Q: What does r2SCAN+rVV10 give for the band of the antisymmetric C-H stretch of CH3 bonded to N (the highest in wavenumber of 3 such; 3 modes per cell) at the reacting site after the step Hf-O-H* + SiH(NMe2)3 → Hf-O-SiH(NMe2)2* + HNMe2 (earlier: HfCl4 binds at O-H and loses Cl as HCl, then H2O replaces the grafted group's Cl with OH, releasing HCl (three times)) on α-cristobalite SiO2(101) with 4.9 single silanols per nm² (1.6 nm² cell) (remark: such values missed their lab check in r2SCAN+rVV10; the product may have lower forms)?
A: The ω_harm (intensity-weighted mean) is 3115 1/cm, the anharmonic frequency (Morse estimate) is 2987 1/cm and the harmonic wavenumber with deuterium substituted for hydrogen is 2307 1/cm.